Computed values

compound	space group	case	theory	remark	defect formation enthalpy ΔH_f [eV]
CdZn3Se2Te2	#25	neutral vacancy on the Zn sublattice (VZn) (next to 4 Te), supercell size: 32 atoms, reference: pure elements	r2SCAN meta-GGA	-	2.6
ScTl2BiS4	#10	neutral S-on-Bi antisite defect (SBi), supercell size: 32 atoms, reference: pure elements	GAM	doubtful: it includes the strain energy of another functional's geometry	2.4
La4InGe	#11	neutral vacancy on the La sublattice (VLa) (next to 2 Ge and 1 In), supercell size: 24 atoms, reference: pure elements	vdW-DF2	doubtful: it includes the strain energy of another functional's geometry	0.0
Na3AlF6	P21/c	neutral Na vacancy (8-fold site), 40-atom cell, from the pure elements	SevenNet-l3i5 (machine-learned potential)	-	5.0